* zincblende GaSb (#216), sodium replacing gallium (Na_Ga), net charge -2, off-centre Na in the optimised geometry, akin to an interstitial with an adjacent vacancy: GGA-PBEsol (remark: from a small supercell, whose images affect the defect strongly; the host's gap nearly or wholly closes in this functional) on-site force constant of Na (softest direction) 2.8 eV/Å², on-site force constant of Na (intermediate direction) 4.2 eV/Å², on-site force constant of Na (stiffest direction) 4.2 eV/Å²